orthorhombic Sn2Au9Ba3 (space group Immm) / r2SCAN meta-GGA / density of states at the Fermi level with spin-orbit coupling: 0.33 per eV per atom
orthorhombic ReRb2S4 (space group Pnma) / r2SCAN+rVV10 / density of states at the Fermi level with spin-orbit coupling: 0.44 per eV per atom